Simulation summary

Calculations on an O atom (bonded to 1 In, 1 Ga and 2 Zn at 1.91 to 2.14 Å) in a-InGaZnO₄ (low density, 4.75 g/cc) (defect-free, quenched sample 2) with r²SCAN (remark: such values missed their lab check; a learned potential made the glass; the sign means little, as η is near 1) yield a C_Q(¹⁷O) of -1.35 MHz and a quadrupolar asymmetry of 0.97.

Calculations on an O atom (bonded to 3 Zn at 1.87 to 1.92 Å) in amorphous In-Ga-Zn oxide (In:Ga:Zn = 1:3:6) (defect-free, quenched sample 1) with HSE06 on r²SCAN geometries (remark: such values missed their lab check; a learned potential made the glass; the sign means little, as η is near 1) yield a C_Q(¹⁷O) of 2.90 MHz.

With HSE06 on r²SCAN geometries, we obtain for an O atom (bonded to 3 In and 1 Zn; 3.32 Å from the defect) at an O vacancy (charge +2; the missing O was bonded to 3 In and 2 Zn; nearest metals In at 2.0 Å, In at 2.4 Å, Zn at 2.5 Å, Zn at 2.7 Å and In at 2.7 Å) in amorphous In-Zn oxide (In:Zn = 1:1) (remark: such values missed their lab check; a learned potential made the glass; the sign means little, as η is near 1) a C_Q(¹⁷O) of -3.81 MHz.

Calculations on an O atom (bonded to 3 In and 1 Ga at 2.06 to 2.38 Å) in amorphous In-Ga-Zn oxide (In:Ga:Zn = 4:1:1) (defect-free, quenched sample 1) with r²SCAN (remark: such values missed their lab check; a learned potential made the glass) yield a C_Q(¹⁷O) of 1.91 MHz and a quadrupolar asymmetry of 0.82.

With r²SCAN, we obtain for an O atom (bonded to 1 Ga and 2 Zn at 1.82 to 2.01 Å) in amorphous gallium-zinc oxide (5:1 Ga:Zn) (defect-free, quenched sample 1) (remark: such values missed their lab check; a learned potential made the glass) a C_Q(¹⁷O) of 6.26 MHz and a quadrupolar asymmetry of 0.24.

Calculations on an O atom (bonded to 3 In and 1 Ga at 1.89 to 2.22 Å) in amorphous In-Ga-Zn oxide (In:Ga:Zn = 10:1:1) (defect-free, quenched sample 1) with HSE06 on r²SCAN geometries (remark: such values missed their lab check; a learned potential made the glass) yield a C_Q(¹⁷O) of -1.82 MHz.

With r²SCAN, we obtain for an O atom (bonded to 2 In and 1 Ga at 1.84 to 2.14 Å) in amorphous In-Ga-Zn oxide (In:Ga:Zn = 2:2:1) (defect-free, quenched sample 8) (remark: such values missed their lab check; a learned potential made the glass) a C_Q(¹⁷O) of 5.17 MHz and a quadrupolar asymmetry of 0.29.

With r²SCAN, we obtain for an O atom (bonded to 2 In and 1 Ga; 3.12 Å from the defect) at interstitial H (charge -1; as H on metal; nearest metals Ga at 1.7 Å, In at 2.0 Å, Ga at 3.3 Å, In at 3.3 Å and In at 3.4 Å) in amorphous indium-gallium oxide (1:1 In:Ga) (remark: such values missed their lab check; a learned potential made the glass; usually not the lowest form at this charge) a C_Q(¹⁷O) of -5.28 MHz and a quadrupolar asymmetry of 0.87.

Calculations on an O atom (bonded to 3 In at 2.05 to 2.11 Å) in In₂O₃ (amorphous) (defect-free, quenched sample 3) with LAK on r²SCAN geometries (remark: such values missed their lab check; a learned potential made the glass) yield a C_Q(¹⁷O) of 4.55 MHz.

With LAK on r²SCAN geometries, we obtain for an O atom (bonded to 3 In and 1 Zn; 3.75 Å from the defect) at interstitial H (charge -1; as a hydroxyl; nearest metals Ga at 2.5 Å, In at 2.5 Å, In at 2.6 Å, In at 2.7 Å and Zn at 2.8 Å) in amorphous In-Ga-Zn-O (In:Ga:Zn = 1:1:4) (remark: such values missed their lab check; a learned potential made the glass; it may ionize in a larger cell; metals trap two of the electrons, and in HSE06 such forms are almost never as stable as charge +1; includes a lasting rearrangement of the glass) a C_Q(¹⁷O) of -1.89 MHz.

Calculations on an O atom (bonded to 1 In and 2 Ga; 3.12 Å from the defect) at an O vacancy holding one H (charge +1; as H on metal; the missing O was bonded to 1 In and 2 Ga; nearest metals Ga at 1.8 Å, In at 2.2 Å, Ga at 2.9 Å, Ga at 3.4 Å and Ga at 3.6 Å) in amorphous In-Ga-Zn oxide (In:Ga:Zn = 2:3:1) with LAK on r²SCAN geometries (remark: such values missed their lab check; a learned potential made the glass; includes a lasting rearrangement of the glass) yield a C_Q(¹⁷O) of 6.10 MHz.

With LAK on r²SCAN geometries, we obtain for an O atom (bonded to 3 Ga at 1.87 to 1.98 Å) in Ga₂O₃ (amorphous) (defect-free, quenched sample 4) (remark: such values missed their lab check; a learned potential made the glass) a C_Q(¹⁷O) of 4.67 MHz.

Calculations on an O atom (bonded to 3 In and 1 Zn; 2.96 Å from the defect) at interstitial H (charge -1; as H on metal; nearest metals In at 1.9 Å, In at 2.0 Å, In at 2.7 Å, In at 2.9 Å and In at 3.4 Å) in amorphous indium-zinc oxide (5:1 In:Zn) with HSE06 on r²SCAN geometries (remark: such values missed their lab check; a learned potential made the glass; usually not the lowest form at this charge; includes a lasting rearrangement of the glass) yield a C_Q(¹⁷O) of -2.37 MHz.

With r²SCAN, we obtain for an O atom (bonded to 1 Ga and 2 Zn at 1.82 to 1.98 Å) in amorphous In-Ga-Zn-O (In:Ga:Zn = 4:2:3) (defect-free, quenched sample 5) (remark: such values missed their lab check; a learned potential made the glass) a C_Q(¹⁷O) of 6.16 MHz and a quadrupolar asymmetry of 0.31.

With LAK on r²SCAN geometries, we obtain for an O atom (bonded to 3 In at 2.02 to 2.12 Å) in amorphous In-Ga-Zn oxide (In:Ga:Zn = 2:1:1) (defect-free, quenched sample 6) (remark: such values missed their lab check; a learned potential made the glass) a C_Q(¹⁷O) of 2.75 MHz.

Calculations on an O atom (bonded to 1 In and 2 Ga; 3.17 Å from the defect) at interstitial H (charge -1; as H on metal; nearest metals Zn at 1.7 Å, In at 1.8 Å, Ga at 2.8 Å, In at 3.2 Å and Zn at 3.2 Å) in amorphous In-Ga-Zn oxide (In:Ga:Zn = 1:3:2) with HSE06 on r²SCAN geometries (remark: such values missed their lab check; a learned potential made the glass; the structure isn't a minimum in HSE06; usually not the lowest form at this charge) yield a C_Q(¹⁷O) of 5.51 MHz.